{"formula": "AgBr (100) [Fm-3m] on an In4Se3 (010) [Pnnm] substrate", "xc": "r2SCAN+rVV10", "work of separation [J/m²]": 0.39, "shortest distance across [Å]": 2.63, "interface dipole [eV]": 0.44}
{"formula": "interface between TiAl (101) and AlF3 (10−10)", "xc": "r2SCAN+rVV10 with HSE06 band edges", "electron barrier [eV]": 2.95}
{"formula": "BaCu2S2 (001) [Pnma] on a BaTe3 (101) [P-42_1m] substrate", "xc": "r2SCAN+rVV10", "work of separation [J/m²]": 1.02, "shortest distance across [Å]": 2.50, "interface dipole [eV]": 0.83}
{"formula": "PtSeS on Mo0.75W0.25S2", "xc": "r2SCAN+rVV10 with HSE06 band edges", "remark": "this method failed a lab check: barrier for holes", "hole barrier from the lower sheet into the upper [eV]": 0.558}
{"formula": "BN (0001) [P6_3/mmc] contacted by Ti2AlC (0001) [P6_3/mmc]", "xc": "r2SCAN+rVV10 with HSE06 band edges", "remark": "this method failed a lab check: a barrier's change between two metals on one substrate", "electron barrier [eV]": 1.87, "hole barrier [eV]": 3.65}
{"formula": "ZrSi on InP(110)", "xc": "r²SCAN", "interface energy [J/m²]": 0.60}
{"formula": "NbPtSi/Si (110) Schottky junction", "xc": "r²SCAN", "interface energy [J/m²]": 1.11}
{"formula": "largely disordered IrLu gate on a-HfO2", "xc": "r²SCAN", "remark": "a learned potential made the glass; this method failed its lab check", "effective work function [eV]": 3.793}
{"formula": "MgAl2O4 (110) [Fd-3m]/BiInO3 (100) [Pna2_1]", "xc": "r2SCAN+rVV10 with HSE06 band edges", "valence offset (film less substrate) [eV]": -0.91}
{"formula": "MoSi2N4 monolayer on a Re (0001) electrode", "xc": "r2SCAN+rVV10", "unrelaxed work of separation [J/m²]": 0.500, "spacing [Å]": 3.172, "work function of the contact [eV]": 5.047, "change of vacuum level on adding the sheet [eV]": -1.240}
{"formula": "TaTe4 (100) [P4/mcc] on a BaZrO3 (100) [Pm-3m] substrate", "xc": "r2SCAN+rVV10", "shortest distance across [Å]": 3.20, "interface dipole [eV]": 0.07}
{"formula": "TaNi2 (110) [I4/mmm] on a ZrSe3 (001) [P2_1/m] substrate", "xc": "r2SCAN+rVV10", "remark": "this method failed a lab check: work of separation", "work of separation [J/m²]": 1.89}
{"formula": "a-B0.6P0.4O1.9/WSe2 monolayer stack", "xc": "r2SCAN with hybrid band edges", "remark": "a learned potential made the glass; this method failed its lab check", "electron barrier [eV]": 2.695, "hole barrier [eV]": 5.42}
{"formula": "vertical phosphorene/HfS3 heterostructure of monolayers", "xc": "HSE06 with r2SCAN's spin-orbit shift", "calculated lower sheet's gap [eV]": 1.937, "calculated upper sheet's gap [eV]": 1.554}
{"formula": "InVO4 (001) [Cmcm] contacted by MgPd (110) [Pm-3m]", "xc": "r2SCAN+rVV10 with HSE06 band edges", "remark": "this method failed a lab check: a barrier's change between two metals on one substrate", "electron barrier [eV]": 0.99, "hole barrier [eV]": 3.66}
{"formula": "WS2 (0001) [P6_3/mmc]/As2Te3 (201) [C2/m]", "xc": "r2SCAN+rVV10 with HSE06 band edges", "valence offset (film less substrate) [eV]": -0.35, "conduction offset (film less substrate) [eV]": 0.49}
{"formula": "CoAl(110) on B-ended TiB2(0001) (aluminium diboride structure)", "xc": "r2SCAN+rVV10", "work of separation [J/m²]": 4.53, "work of adhesion (at most twice the metal's surface energy) [J/m²]": 4.53, "contact angle [degrees]": 46, "spacing [Å]": 1.78}
{"formula": "amorphous CaSiO3 on 4H-SiC", "xc": "r²SCAN", "remark": "a learned potential made the glass", "insulator density [g/cm³]": 2.652, "insulator's optical permittivity": 2.563}
{"formula": "a-Y0.9Al0.1O1.5/4H-SiC stack", "xc": "dielectric-dependent PBE0", "remark": "a learned potential made the glass", "calculated insulator gap [eV]": 5.843}
{"formula": "Cu3Sn (100) [Pmmn] on a Gd3GaO6 (110) [Cmc2_1] substrate", "xc": "r2SCAN+rVV10", "shortest distance across [Å]": 2.07, "interface dipole [eV]": 1.65}
{"formula": "Ni2Si/6H-SiC (0001) Schottky junction", "xc": "r²SCAN", "interface energy [J/m²]": 1.95}
{"formula": "KTaO3/YSc0.5Lu0.5O3 on KTaO3(001)", "xc": "a dielectric-dependent hybrid + spin-orbit coupling", "remark": "this method failed a lab check: barrier for electrons", "electron barrier from the first layer into the second [eV]": 3.234}
{"formula": "SrZr0.5Sn0.5O3/SrZr0.75Sn0.25O3 on SrZr0.5Sn0.5O3(001)", "xc": "a dielectric-dependent hybrid + spin-orbit coupling", "hole barrier from the first layer into the second [eV]": -0.096, "calculated first layer's gap [eV]": 6.703, "calculated second layer's gap [eV]": 6.281}
{"formula": "As (0001) [R-3m] on a Si3N4 (0001) [P6_3/m] substrate", "xc": "r2SCAN+rVV10", "remark": "this method failed a lab check: work of separation", "work of separation [J/m²]": 0.93}